Computed values

| crystal | system | theory | remark | energy relative to the average O site (charge +1) [eV] |
|---|---|---|---|---|
| interstitial H in amorphous In-Ga-Sn-Zn oxide (In:Ga:Sn:Zn = 2:1:1:2) | mean over O sites bonded to 1 In + 1 Ga + 1 Sn + 1 Zn | r²SCAN | a learned potential made the glass; not checked against measurements | 0.18 |
| interstitial hydrogen in amorphous indium tin zinc oxide (In:Sn:Zn = 3:1:2) | mean over O sites whose first shell is 3 In + 1 Zn | r²SCAN | a learned potential made the glass; not checked against measurements | 0.11 |
| interstitial hydrogen in amorphous indium tin zinc oxide (In:Sn:Zn = 1:1:1) | mean over O sites whose first shell is 3 In + 1 Sn | r²SCAN | a learned potential made the glass; not checked against measurements | 0.15 |